When the reaction O-Zr(NMe2)3* → O-ZrH(NMe2)2* + MeN=CH2 (β-hydride elimination; following O-H* + Zr(NMe2)4 → O-Zr(NMe2)3* + HNMe2; the grafted Zr is bonded to two O of the surface) on hydroxylated monoclinic ZrO2(-111), with 4.5 bridging OH per nm² (simulation box cross-sectional area: 1.33 nm2) is calculated with r2SCAN+rVV10, the length of the new Zr-H bond in the product is 1.95 Å.